{"formula": "low-density amorphous InGaZnO4 (4.75 g/cm³)", "case": "O atom (of a hydroxyl; neighbours In at 2.18 Å (which has 5 O), In at 2.20 Å (6 O); H at 0.970 Å; 0.97 Å from the defect) at interstitial H (charge +1; as a hydroxyl; nearest metals In at 2.6 Å, In at 2.6 Å, Ga at 2.8 Å, Zn at 3.4 Å and In at 3.5 Å)", "xc": "r2SCAN with a full core hole", "remark": "such values missed their lab check; a learned potential made the glass", "O K-edge XANES onset shift (same atom, with defect minus without) [eV]": 2.36, "O K-edge NEXAFS centroid shift referenced to the same atom without the defect [eV]": 1.36}